Calculated properties

[r²SCAN] gallium(III) arsenide, Li(i)–Mg(Ga) complex, charge 0, C2v symmetry, atom: the defect's Mg, with 4 As and 1 Li as neighbours: on-site force constant along the stiffest axis (all other atoms fixed) = 8.75 eV/Å², second-largest eigenvalue of the single-atom Hessian (all other atoms frozen) = 8.36 eV/Å², self-force constant along the softest principal axis with the rest of the lattice frozen = 6.01 eV/Å²